{"formula": "SiOCN (amorphous, 11 at% H, model formula Si₄₀O₄₀N₁₈C₁₀H₁₄)", "case": "reaction Si-O + HBr → Si-Br + H-O of one molecule with one Si-O bond, attack on one representative Si center with 2 O, 1 N and 1 C neighbors, breaking its 1.61 Å bond to the O that bridges 2 Si at 152°", "xc": "PBE0-D3(BJ) on r²SCAN+rVV10 geometries", "remark": "barely checked against measurements; the glass is a bond-switching model; probably about 0.2 eV too low, to judge by coupled cluster on molecules; the attacked bond doesn't fully break", "transition-state energy (relative to the free gas and the empty glass) [eV]": 1.77, "activation barrier (from the molecule's lowest state beside the bond) [eV]": 2.35}
{"formula": "glassy GaF₃", "case": "ligand transfer F* + Sn(acac)2 → acac* + SnF(acac), which hands acac to a top Ga atom (originally bonded to 5 F), 1.39 nm^2 surface supercell", "xc": "r²SCAN+rVV10", "remark": "not checked against measurements; one site of one small amorphous model", "energy of the most strongly bound state found (relative to the separated reactants) [eV]": -3.22, "reaction energy (from the most strongly bound state found to the separated products) [eV]": 2.03}
{"formula": "amorphous In-Ga-Zn-O (In:Ga:Zn = 1:1:2)", "case": "O atom (bonded to 3 In and 1 Zn; 2.78 Å from the defect) at an O vacancy (charge +2; the missing O was bonded to 2 In and 2 Zn; nearest metals Zn at 2.3 Å, In at 2.3 Å, In at 2.3 Å, Zn at 2.8 Å and Zn at 3.2 Å)", "xc": "LAK on r²SCAN geometries", "remark": "such values missed their lab check; a learned potential made the glass", "quadrupole coupling C_Q of ¹⁷O [MHz]": 0.75}
{"formula": "orthorhombic (Pca2_1) HfO₂(001) ferroelectric capacitor with Pt(110) electrodes at zero bias", "case": "8 cation planes thick, fcc Pt strained to fit the film, abrupt single-domain model, polarization counted from cubic fluorite, polarized from bottom to top, with one O moved from the film's outermost layer into the electrode at the top interface, one per 79 Å², neutral cell", "xc": "r²SCAN+rVV10", "remark": "this method missed its lab check; the electrode is strained by up to 6.2%; an electrode reconstructed; the defect may be spread over several sites", "energy to move that O into the electrode [eV]": 3.77}
{"formula": "excess Rh atom in non-crystalline Ta₂O₅", "case": "q = +2 e, averaged over the simulation cells", "xc": "r2SCAN", "remark": "a learned potential made the glass", "Bader charge of Rh (at the transition state of migration) [e]": 1.02, "net spin moment (at the transition state of migration) [μB]": 1, "distance from Rh to its nearest atom (at the transition state of migration) [Å]": 2.00, "strain energy of the glass (at the transition state of migration) [eV]": 2.38}
{"formula": "amorphous InGaO_x (In/Ga = 1/1)", "case": "O atom (bonded to 1 In and 2 Ga; 2.66 Å from the defect) at two interstitial H from a split H2 (charge 0; as one H on metal and a hydroxyl; the metals nearest to either H are In at 1.8 Å, Ga at 2.3 Å, In at 2.7 Å, In at 2.7 Å and In at 2.8 Å)", "xc": "r2SCAN", "remark": "not checked against measurements; a learned potential made the glass; with the core hole its sign may differ", "initial-state O 1s binding-energy shift (relative to its element's mean in the defect-free film) [eV]": 0.46, "initial-state O 1s binding-energy shift (relative to the same atom without the defect) [eV]": 0.10}
{"formula": "3C-SiC", "sg": "F-43m", "case": "interstitial N, net spin 0 μB at charge +1 and 1 μB at charge 0", "xc": "HSE06", "remark": "the spin is unsure", "mass-weighted displacement ΔQ between the charge states (+1/0) [amu^½ Å]": 0.88, "largest displacement of an atom between the charge states (+1/0) [Å]": 0.07}
{"formula": "clean silicon (001) 2×1 surface under an equibiaxial in-plane strain of −3.0%", "case": "neutral Bi atom on Si's site, periodic surface cell, 2.22 nm²", "xc": "rev-vdW-DF2//r²SCAN+rVV10", "remark": "r2SCAN+rVV10 missed its lab check; may include the trapping of the dopant's carrier", "segregation energy from the ninth atomic layer to the top atomic layer (negative if favourable) [eV]": -2.33, "segregation energy from the ninth atomic layer to the second atomic layer (negative if favourable) [eV]": -0.73, "segregation energy from the ninth atomic layer to the third atomic layer (between the dimer rows) (negative if favourable) [eV]": -0.38, "segregation energy from the ninth atomic layer to the third atomic layer (under a dimer row) (negative if favourable) [eV]": -0.29, "segregation energy from the ninth atomic layer to the fourth atomic layer (between the dimer rows) (negative if favourable) [eV]": -0.32, "segregation energy from the ninth atomic layer to the fourth atomic layer (under a dimer row) (negative if favourable) [eV]": -0.14}
{"formula": "rs-GaN with 8.33 cation% Mg and 8.33 cation% Sn", "case": "zero stress, one Ga₄₀Mg₄Sn₄N₄₈ special quasirandom structure (SQS)", "xc": "r²SCAN+rVV10", "mean Bader charge of Ga [e]": 1.75, "mean Bader charge of Sn [e]": 2.24, "mean Bader charge of Mg [e]": 1.73, "mean Bader charge of N [e]": -1.78}
{"formula": "Si₀.₇₅Ge₀.₂₅(001)/SiO₂ heterostructure with the Si₀.₇₅Ge₀.₂₅ epitaxially strained to Si", "case": "Si atom (bonded to 3 Si at 2.32 to 2.36 Å and 1 Ge at 2.39 Å; 3.8 Å from the defect's centre; 7.8 Å into the Si0.75Ge0.25 from the interface) at a Ge vacancy (charge -1; spin moment 1 μB; 7.7 Å into the Si0.75Ge0.25 from the interface) in a stack", "xc": "PBEsol ΔSCF on HSE06 geometries", "remark": "atoms' shifts narrowly missed their lab check; one small model of the interface; the alloy is an ordered stand-in; the frozen core made Si's shifts 12% too large in test molecules", "initial-state part of the Si 2p shift (relative to the mean line inside the Si0.75Ge0.25 without the defect) [eV]": -0.50, "final-state (screening) part of the Si 2p shift (relative to the mean line inside the Si0.75Ge0.25 without the defect) [eV]": -0.01}
{"formula": "atomic O adsorbed on Si-terminated Mo₃Si(110) precovered with 14.8 O per nm²", "case": "cell cross-section 1.35 nm^2", "xc": "r²SCAN+rVV10//rev-vdW-DF2", "remark": "the same calculation in rev-vdW-DF2 missed its lab check on clean surfaces; the surface itself rearranges; the layer rearranges into a higher form than its reference, and a lower one may exist; the layer has a lower arrangement that the search missed", "formation energy (against H2O(g) and H2(g)) [eV]": -0.68, "change in adsorption energy from the clean surface (positive if weaker) [eV]": -0.07}
{"formula": "amorphous GaZnO_x (Ga/Zn = 5/1)", "case": "Ga atom (bonded to 5 O; to 4 O without the defect; 3.44 Å from the defect) at interstitial H (charge +1; as a hydroxyl; nearest metals Ga at 2.4 Å, Ga at 2.4 Å, Ga at 2.6 Å, Zn at 2.7 Å and Zn at 3.1 Å)", "xc": "LAK on r²SCAN geometries", "remark": "such values missed their lab check; a learned potential made the glass", "quadrupole coupling C_Q of ⁷¹Ga [MHz]": -5.6}
{"formula": "low-cristobalite SiO₂(101) (single-silanol coverage: 4.9 nm⁻²)", "case": "gain peak (mostly the O-H stretch of hydrogen-bonded OH bonded to Si) in the infrared difference spectrum (after less before, reacting groups only, field normal to the surface, 20 cm-1 line width) of the step Zr-O-H* + HfCl4 → Zr-O-HfCl3* + HCl (earlier: ZrCl4 binds at O-H and loses Cl as HCl, then H2O replaces the grafted group's Cl with OH, releasing HCl (three times)), supercell cross-section 1.6 nm²", "xc": "r²SCAN+rVV10", "remark": "not checked against measurements; the product may have lower forms", "infrared intensity gained (per cell, as that of one line of the same height) [km/mol]": 130}
{"formula": "Ta2N", "sg": "P-3m1", "case": "free-standing 1.87 nm thick (01-11) film, 24 atomic layers, both faces Ta-terminated and cut 0.18 Å above the next N layer, 300 K, current along [11-2-3]", "xc": "r2SCAN", "remark": "not checked against measurements", "ballistic conductance per width [G₀/nm]": 14.3, "ballistic conductance per cross-sectional area [×10¹⁵ S/m²]": 0.591, "ratio to the bulk's ballistic conductance per area": 0.681, "ratio to the bulk's conductivity (at the same constant relaxation time)": 0.397}
{"formula": "gaseous MoCl5(NH2)", "case": "name: amidopentachloromolybdenum", "xc": "CCSD(T)//ωB97X-D3(BJ)", "remark": "not checked against measurements; a large triples correction", "adiabatic ionization energy (the cation is rearranged) [eV]": 8.91, "anion vertical detachment energy [eV]": 4.45}
{"formula": "splitting of surface-bound MoOBr₂ into surface-bound MoOBr and one bromine adatom on the molybdenum/silicon-terminated (110) face of tetragonal MoSi₂", "xc": "harmonic transition-state theory on r²SCAN+rVV10//rev-vdW-DF2", "remark": "the same calculation in rev-vdW-DF2 missed its lab check on barriers", "log10 of the forward rate constant in s⁻¹ (200 °C)": 4.7, "log10 of the forward rate constant in s⁻¹ (300 °C)": 6.2, "log10 of the forward rate constant in s⁻¹ (400 °C)": 7.2, "log10 of the backward rate constant in s⁻¹ (300 °C, per site at unit coverages)": 7.0}
{"formula": "amorphous GaZnO_x (Ga/Zn = 1/5)", "case": "O atom (bonded to 4 Zn; 3.90 Å from the defect) at interstitial H (charge -1; as H on metal; nearest metals Zn at 1.6 Å, Zn at 1.7 Å, Zn at 3.1 Å, Zn at 3.5 Å and Ga at 3.5 Å)", "xc": "LAK on r²SCAN geometries", "remark": "such values missed their lab check; a learned potential made the glass; usually not the lowest form at this charge; includes a lasting rearrangement of the glass", "quadrupole coupling C_Q of ¹⁷O [MHz]": -1.97}
{"formula": "gallium nitride", "case": "Se(N) center, net charge +1 e", "xc": "r²SCAN + T-matrix", "remark": "not checked against measurements; the defect's scattering is probably a little low; a charged defect's resonance can depend on the cell's size", "lowest resonant phonon-scattering frequency (sharp or broad, from the scattering phase shifts) [THz]": 3.4}
{"formula": "free-standing ZrO₂ slab (parent phase: antipolar orthorhombic Pbca, orientation: (100), cation layers: 2)", "case": "clean slab, indexed to a 10.1 × 5.3 × 5.1 Å bulk cell", "xc": "HSE06 on r²SCAN+rVV10 geometries", "remark": "not checked against measurements; it may have no barrier to the lower form; only metastable", "surface energy (mean of both faces) [J/m²]": 1.58, "energy relative to the bulk monoclinic (P21/c) phase [meV per cation]": 1378.2, "magnitude of the difference between its faces' vacuum levels [eV]": 0.00}
{"formula": "interstitial H in amorphous In2O3 (in cells of 150 atoms)", "case": "E_F at CBM, ½H₂ as reference state, 150-atom structure no. 3", "xc": "HISS", "remark": "a learned potential made the glass; the activation energy is too high, to judge by measurements on In-Ga-Zn oxides", "lowest formation energy plus long-range migration barrier (charge +1) [eV]": 0.04}
{"formula": "alpha-aluminum oxide", "sg": "#167", "case": "C(Al)–Zn(Al) center, charge -1, spin 1/2, about C1 symmetry, nucleus: O with 1 C at 1.39 Å and 3 Al at 1.95 to 2.22 Å, 1.39 Å from the atom with the most spin", "xc": "r²SCAN on HSE06 geometries", "remark": "in a test radical the isotropic part was over 25% off the all-electron value", "isotropic ¹⁷O hyperfine coupling a [MHz]": -23.0, "axial ¹⁷O hyperfine coupling b (A∥ = a + 2b) [MHz]": -14.3}
{"formula": "low-density a-InGaZnO₄ model with ρ = 5.53 g·cm⁻³", "case": "O atom (neighbours Ga at 1.79 Å (which has 4 O), Zn at 2.02 Å (4 O), In at 2.10 Å (6 O)), sample 8, generated by quenching, no defect introduced, smeared by 1 eV, energy axis anchored to the peak position measured for ZnO", "xc": "LAK with a full core hole on r²SCAN geometries", "remark": "not checked against measurements; a learned potential made the glass", "peak cross-section of the O K-edge absorption (1st of 3 peaks) [Mb]": 1.07, "peak cross-section of the O K-edge absorption (2nd of 3 peaks) [Mb]": 0.74, "peak cross-section of the O K-edge absorption (3rd of 3 peaks) [Mb]": 0.37}
{"formula": "reaction of adsorbed HCl with adsorbed O to give adsorbed OH and adsorbed Cl on the (110) surface of RhAl terminated by both Al and Rh", "xc": "r²SCAN+rVV10//rev-vdW-DF2", "remark": "the same calculation in rev-vdW-DF2 missed its lab check; no saddle, as the path falls straight to the products; the top lies below the separated reactants or products", "energy of the proposed path's top above the separately adsorbed reactants [eV]": -0.14}
{"formula": "cubic scandia", "case": "Mg(Sc)–Hᵢ center, charge 0, on the Sc site with 6 O at 2.08 to 2.16 Å, atom: Mg with 1 H at 2.02 Å and 6 O at 2.05 to 2.19 Å, part of the defect", "xc": "r²SCAN ΔSCF", "remark": "such values missed their lab check, which had only other elements; the frozen core may make Mg's shifts 10 to 20% too large", "core-level Mg 2p binding-energy shift (relative to Mg on Sc's site at charge -1) [eV]": 0.40, "initial-state part of the Mg 2p shift (relative to Mg on Sc's site at charge -1) [eV]": 0.42, "final-state (screening) part of the Mg 2p shift (relative to Mg on Sc's site at charge -1) [eV]": -0.02}